PdPtNi2Ge2 [P4mm]; HSE12s; density of states N(E) averaged over approximately EF ± 0.2 eV: 0.137 states/eV per atom
Pd3Si2 [R-3m], +2.4% biaxial strain in the (0001) plane, other dimensions held; GGA-PBEsol; density of states N(E) averaged over approximately EF ± 0.2 eV: 0.496 states/eV per atom; strain-induced change in total energy: 16.35 meV/atom; mean in-plane stress σ∥ (positive = tensile): 7.228 GPa
tetragonal YCuZnAl2 [I4mm]; N12; density of states N(E) averaged over approximately EF ± 0.2 eV: 0.412 states/eV per atom
tetragonal SrLi2PtPb [I4mm]; HSE06 hybrid DFT; density of states N(E) averaged over approximately EF ± 0.2 eV: 0.302 states/eV per atom
hexagonal CuZrSn [P63mc]; SCAN; density of states N(E) averaged over approximately EF ± 0.2 eV: 0.365 states/eV per atom
trigonal LaY2NO2 [P-3m1], in the LaSc2NO2 lattice; GGA-PBEsol (remark: doubtful: the average over energy may be far from the value at the Fermi level itself, and can even change the other way); density of states N(E) averaged over approximately EF ± 0.2 eV: 0.226 states/eV per atom
IrZn2Ge [P63/mmc]; DFT-LDA; density of states N(E) averaged over approximately EF ± 0.2 eV: 0.198 states/eV per atom
cubic Au3AsSe4 [P-43m]; SCAN+rVV10; density of states N(E) averaged over approximately EF ± 0.2 eV: 0.503 states/eV per atom
trigonal AuAg [P-3m1]; PBEsol+SOC; density of states N(E) averaged over approximately EF ± 0.2 eV: 0.312 states/eV per atom; average band velocity magnitude at EF: 11.75 10⁵ m/s
tetragonal Ti3MnFe2 [P4/mmm], at 8 GPa; SCAN; density of states N(E) averaged over approximately EF ± 0.2 eV: 0.478 states/eV per atom; degree of spin polarisation around EF: -52.49 %; maximum local spin moment: 0.718 μ_B
Y2CuAu [Fm-3m]; vdW-DF-C09; density of states N(E) averaged over approximately EF ± 0.2 eV: 0.555 states/eV per atom; average band velocity magnitude at EF: 4.370 10⁵ m/s
Ta4Al [I4/m]; HSE06 hybrid DFT; density of states N(E) averaged over approximately EF ± 0.2 eV: 0.407 states/eV per atom
orthorhombic NiCuAl [Cmcm], (010)-plane biaxial strain: +1.2%; vdW-DF3-opt1; density of states N(E) averaged over approximately EF ± 0.2 eV: 0.297 states/eV per atom; strain-induced change in total energy: 2.384 meV/atom; mean in-plane stress σ∥ (positive = tensile): 3.163 GPa
Ta2Pb [I4/mmm], -3.6% biaxial strain in the (110) plane, other dimensions held; M06-SX; density of states N(E) averaged over approximately EF ± 0.2 eV: 0.231 states/eV per atom; average band velocity magnitude at EF: 7.794 10⁵ m/s
tetragonal Fe4Al3 [I4/mmm]; r2SCAN meta-GGA; density of states N(E) averaged over approximately EF ± 0.2 eV: 0.454 states/eV per atom; degree of spin polarisation around EF: -22.16 %; maximum local spin moment: 2.654 μ_B
cubic ordered ScAl0.5In0.5 [Fm-3m], in the Sc2ZnIn lattice; BEEF-vdW; density of states N(E) averaged over approximately EF ± 0.2 eV: 0.532 states/eV per atom; average band velocity magnitude at EF: 2.765 10⁵ m/s
Hf4Nb4InSn [Cmmm]; mBEEF; density of states N(E) averaged over approximately EF ± 0.2 eV: 0.836 states/eV per atom
LiCo2P2 [I4/mmm], on the lattice of MgCo2P2; DFT-LDA; density of states N(E) averaged over approximately EF ± 0.2 eV: 0.580 states/eV per atom
rhombohedral Ti3Te5Se [R3]; rev-vdW-DF2; density of states N(E) averaged over approximately EF ± 0.2 eV: 0.530 states/eV per atom
tetragonal YTa2Ni2 [I4/mmm]; GGA-PBEsol; density of states N(E) averaged over approximately EF ± 0.2 eV: 1.362 states/eV per atom
monoclinic CdSnZn2Te4 [C2/m], (010)-plane biaxial strain: +3%; OFR2; density of states N(E) averaged over approximately EF ± 0.2 eV: 0.171 states/eV per atom
tetragonal ScNi2Si2 [I4/mmm]; r2SCAN meta-GGA; density of states N(E) averaged over approximately EF ± 0.2 eV: 0.684 states/eV per atom; direction-averaged Drude plasma frequency: 5.123 eV; ħω_p,ab: 4.470 eV; unscreened plasma frequency along c: 6.228 eV; ρ0λ averaged over transport directions: 9.074 10⁻¹⁶ Ω m²; ρλ perpendicular to the c-axis: 11.29 10⁻¹⁶ Ω m²
hexagonal Ta4GaC2P [P-6m2]; HSEsol; density of states N(E) averaged over approximately EF ± 0.2 eV: 0.269 states/eV per atom
cubic MnV4W [F-43m]; PBEsol+SOC; density of states N(E) averaged over approximately EF ± 0.2 eV: 0.896 states/eV per atom; maximum local spin moment: 2.627 μ_B; magnitude of the largest atomic orbital magnetic moment: 0.038 μ_B